PdCoSrO6 in P312
functional: BEEF-vdW
volume: 13.7 Å3/atom

TiW2ZrC4 in C2/m
functional: r2SCAN
volume: 10.9 Å3/atom

ordered AlP0.2Sb0.8 in R3m, +1.5% biaxial strain in the (0001) plane
functional: PET-MAD-S 1.6+D3(BJ) (machine-learned potential)
volume: 27.8 Å3/atom

Zr4SiN5 in R-3m, at 2 GPa
functional: optPBE-vdW
volume: 11.4 Å3/atom

CrRuLaSi2 in I-4m2
functional: LDA
volume: 16.9 Å3/atom

ordered Hg0.5Zn0.5Se in P63mc
functional: Stillinger-Weber (force field)
volume: 25.3 Å3/atom

Cu2LuLaO6 in R32
functional: SevenNet-l3i5 (machine-learned potential)
volume: 11.2 Å3/atom

Ir2Zr2La in I4/mmm
functional: PBEsol
volume: 22.2 Å3/atom

Sc2InGa2N5 in R3m, at 6 GPa
functional: PBEsol
volume: 10.5 Å3/atom

Si3CoPt4 in C2/m
functional: PET-OMat-S (machine-learned potential)
volume: 14.4 Å3/atom

Al5Ga2P7 in R3m
functional: PBEsol
volume: 20.4 Å3/atom

LiF2H in R-3m
functional: r2SCAN+rVV10
volume: 8.1 Å3/atom